Simulation summary

With DFT (r2SCAN), we obtain for Mn5Ge (P-1, #2) a maximum magnetic moment on an individual atom of 3.71 μ_B, a magnetisation μ0M of 0.00 T, an absolute value of the spin polarization at EF of 0.00 % and an energy by which FM order is favored over the best competing order of -174 meV per magnetic atom.
With DFT (r2SCAN), we obtain for a (321)-oriented Al2Ag surface (I4/mcm, #140) an electron work function of 4.18 eV.
With r2SCAN+rVV10, we obtain for 12R-lead(II) iodide (R-3m, #166) a magnetic moment per atom of 0.00 Bohr magnetons per atom.
Calculations on GaPtZr (P-62c, #190) with DFT (r2SCAN) yield a magnetic moment per atom of 0.00 Bohr magnetons per atom.
With r2SCAN+U, we obtain for ReNi12Ca7O32 (Cm, #8) a ΔEf of -1.58 eV atom⁻¹.
With DFT (r2SCAN), we obtain for ZnMnO3 (R-3) a bulk modulus B0 of 195 GPa.
With r2SCAN+rVV10, we obtain for GaSiSb (P-3m1) a theoretical density of 4.77 g/cc, a ΔE vs. competing phases of 139 meV atom⁻¹, an atomisation energy per atom of 3.55 eV atom⁻¹ and a DOS(EF) of 0.03 per eV per atom.
With DFT (r2SCAN), we obtain for Bi2Mg2Ba (P-3m1, #164) a magnetic moment per atom of 0.00 Bohr magnetons per atom.